First-principles data

Within HSE06, TaNaB2O6 (space group No. 8) is found to have a static dielectric constant κ of 13. Ba3SrN2F2 (space group Cm) was studied in r2SCAN, where its static dielectric constant κ equals 45. HfSe2I2 (space group No. 12) was studied in r²SCAN+rVV10, where its static dielectric constant κ equals 8. Within r2SCAN, ZnPdC4N4 (space group No. 119) is found to have a static dielectric constant κ of 4. Within r²SCAN+rVV10, lutetium sesquitelluride (Lu2Te3) (space group No. 70) is found to have a static dielectric constant κ of 17. Within r2SCAN, Na3SeF (space group No. 221) is found to have a static dielectric constant κ of 11. Within r2SCAN, SrSiF6 (space group R-3) is found to have a static dielectric constant κ of 5. Within r2SCAN, Ba7B16O31 (space group No. 5) is found to have a static dielectric constant κ of 6. PdCsPSe4 (space group No. 140) was studied in r²SCAN+rVV10, where its static dielectric constant κ equals 6. KNaAg2Cl4 (space group P4/mmm) was studied in r2SCAN, where its static dielectric constant κ equals 15. Within r2SCAN, Pa3LaO9 (space group No. 156) is found to have a static dielectric constant κ of 25. niobium dioxychloride (NbO2Cl) (space group No. 62) was studied in r²SCAN+D4, where its static dielectric constant κ equals 11. Within r²SCAN+rVV10, chalcopyrite copper aluminium ditelluride is found to have a static dielectric constant κ of 10. AlNaSiO4 (space group No. 9) was studied in HSE06, where its static dielectric constant κ equals 6. As measured, AlNaSiO4 (nepheline, P63) has a static permittivity of 6.82 (natural mineral). BaTl2F4 (space group No. 139) was studied in r2SCAN, where its static dielectric constant κ equals 12. Within HSE06, LaRbO2 (space group No. 166) is found to have a static dielectric constant κ of 20.